Simulation summary

According to harmonic transition-state theory on RPBE//rev-vdW-DF2, the bond scission of adsorbed CH3C(CH)OH that gives CH2C(CH)OH* and H* on ruthenium (10-15) has a log10 of the forward rate constant in s⁻¹ (200 °C) of 5.1, a log10 of the forward rate constant in s⁻¹ (300 °C) of 6.4, a log10 of the forward rate constant in s⁻¹ (400 °C) of 7.4 and a log10 of the backward rate constant in s⁻¹ (300 °C, per site at unit coverages) of 5.9.
At the harmonic transition-state theory on rev-vdW-DF2 level, the reaction CH3C* → CH2C* + H* on Mo(321) (remark: this method missed its lab check on barriers) shows a log10 of the forward rate constant in s⁻¹ (200 °C) of 11.1, a log10 of the forward rate constant in s⁻¹ (300 °C) of 11.5, a log10 of the forward rate constant in s⁻¹ (400 °C) of 11.7 and a log10 of the backward rate constant in s⁻¹ (300 °C, per site at unit coverages) of 5.6.